The (11-20) surface of CoRu (space group R-3m) (9.0 Å film) was studied in LDA (remark: doubtful), where its work function equals 4.5 eV.
Within r2SCAN, the (001) surface of TiAl2 (space group I41/amd) (12.1 Å film) is found to have a work function of 4.4 eV.
Within PBE, the (11-20) surface of Nb2MoCN2 (space group P-6m2) (8.9 Å film) is found to have a work function of 4.1 eV.
The (110) surface of Ni (space group Fm-3m) (8.7 Å film) was studied in PBEsol, where its work function equals 4.2 eV. In the lab, it shows a work function of 5.04 eV (fcc, single crystal, (110) face, photoemission).
The (111) surface of AuCu3-type YSn3 (space group Pm-3m) (5.4 Å film) was studied in PBEsol (remark: doubtful), where its work function equals 4.0 eV.
Within LDA, a nanosheet of tin copper oxide SnCuO2 (space group P4mm) (3-layer stack) (remark: doubtful) is found to have a work function of 5.4 eV.
The (001) face of NiFe intermetallic (space group Cccm) (8.7 Å slab) was studied in PBE, where its work function equals 4.3 eV.
Within PBE, the (11-20) face of Ge2PbSi (space group R3m) (6.3 Å slab) is found to have a work function of 4.2 eV.